{"formula": "monoclinic HfO2", "sg": "P21/c, monoclinic", "case": "pair made of Lu substituting for Hf and Al substituting for Hf, defect charge of -2", "xc": "r2SCAN", "remark": "such values missed their lab check, which had only other elements", "defect-induced change in the 4f binding energy of one hafnium atom 2.8 Å from the center of the defect (initial-state model, relative to the perfect crystal) [eV]": -0.70, "defect-induced change in the 4f binding energy of one hafnium atom 3.0 Å from the center of the defect (initial-state model, relative to the perfect crystal) [eV]": -0.46}